First-principles data

rev-vdW-DF2 predicts that an ordered monolayer of the sulfonic acid C10H5F17O3S (R-SO3H → RSO3* + ½ H2, R = 1H,1H,2H,2H-perfluorodecyl) on bare Al(111) (3.63 molecules per nm², 1 per cell) (remark: this kind of calculation missed its lab check) has a SAM thickness (uncoated surface's top atom to molecules' top atom, H atoms excluded) of 15.0 Å.

rev-vdW-DF2 predicts that an ordered monolayer of the carboxylic acid C7HF5O2 (R-COOH → RCOO* + ½ H2, R = pentafluorophenyl) on pristine (111) facet of Pt (4.28 × 10¹⁴ molecules/cm², 2 per cell) (remark: this kind of calculation missed its lab check) has a SAM thickness (uncoated surface's top atom to molecules' top atom, H atoms excluded) of 8.4 Å.

rev-vdW-DF2 predicts that an ordered monolayer of the phosphonic acid C10H6F17O3P (R-PO(OH)2 → RPO3* + H2, R = 1H,1H,2H,2H-perfluorodecyl) on pristine (0001) facet of Co (3.81 × 10¹⁴ molecules/cm², 2 per cell) (remark: this kind of calculation missed its lab check) has a SAM thickness (uncoated surface's top atom to molecules' top atom, H atoms excluded) of 15.3 Å.

rev-vdW-DF2 predicts that an ordered monolayer of the phosphonic acid C6H7O3P (R-PO(OH)2 → RPO3H* + ½ H2, R = phenyl) on bare ZrN(100) (3.18 molecules per nm², 1 per cell) (remark: this kind of calculation missed its lab check) has a SAM thickness (uncoated surface's top atom to molecules' top atom, H atoms excluded) of 6.6 Å.

rev-vdW-DF2 predicts that an ordered monolayer of the alkyne C12H5F17 (R-C≡CH → RCC* + ½ H2, R = 1H,1H,2H,2H-perfluorodecyl) on bare Ru(0001) (2.65 molecules per nm², 1 per cell) (remark: this kind of calculation missed its lab check) has a SAM thickness (uncoated surface's top atom to molecules' top atom, H atoms excluded) of 11.3 Å.

rev-vdW-DF2 predicts that an ordered monolayer of the carboxylic acid C12H25NO2 (R-COOH → RCOO* + ½ H2, R = 11-aminoundecyl) on bare NiAl(110) (4.33 molecules per nm², 1 per cell) (remark: this kind of calculation missed its lab check) has a SAM thickness (uncoated surface's top atom to molecules' top atom, H atoms excluded) of 14.0 Å.

rev-vdW-DF2 gives an ordered monolayer of the phosphonic acid C10H6F17O3P (R-PO(OH)2 → RPO3H* + ½ H2, R = 1H,1H,2H,2H-perfluorodecyl) on bare Cu(110) (3.72 molecules per nm², 2 per cell) (remark: this kind of calculation missed its lab check) a SAM thickness (uncoated surface's top atom to molecules' top atom, H atoms excluded) of 15.6 Å.

rev-vdW-DF2 gives an ordered monolayer of the sulfonic acid C10H5F17O3S (R-SO3H → RSO3* + H*, R = 1H,1H,2H,2H-perfluorodecyl, H* on a surface anion) on clean rutile TiO₂(110) (2.61 × 10¹⁴ molecules/cm², 1 per cell) (remark: this kind of calculation missed its lab check; sensitive to the slab's thickness) a SAM thickness (uncoated surface's top atom to molecules' top atom, H atoms excluded) of 11.5 Å.

rev-vdW-DF2 gives an ordered monolayer of the alkyne C10H18 (R-C≡CH → RCC* + ½ H2, R = octyl) on bare Rh(111) (5.36 molecules per nm², 1 per cell) (remark: this kind of calculation missed its lab check) a SAM thickness (uncoated surface's top atom to molecules' top atom, H atoms excluded) of 12.0 Å.

rev-vdW-DF2 predicts that an ordered monolayer of the carboxylic acid C12H22O2 (R-COOH → RCOO* + ½ H2, R = undec-10-enyl) on bare (100)-oriented TiN surface (3.74 × 10¹⁴ molecules/cm², 1 per cell) (remark: this kind of calculation missed its lab check) has a SAM thickness (uncoated surface's top atom to molecules' top atom, H atoms excluded) of 11.9 Å.

rev-vdW-DF2 gives an ordered monolayer of the sulfonic acid C12H26O3S (R-SO3H → RSO3* + H*, R = dodecyl, H* on a surface anion) on bare tetragonal SrTiO3(001), TiO2-ended (4.95 molecules per nm², 3 per cell) (remark: this kind of calculation missed its lab check) a SAM thickness (uncoated surface's top atom to molecules' top atom, H atoms excluded) of 16.3 Å.

rev-vdW-DF2 gives an ordered monolayer of the alkyne C20H38 (R-C≡CH → RCC* + ½ H2, R = octadecyl) on pristine (110) facet of Ta (5.21 × 10¹⁴ molecules/cm², 2 per cell) (remark: this kind of calculation missed its lab check) a SAM thickness (uncoated surface's top atom to molecules' top atom, H atoms excluded) of 23.0 Å.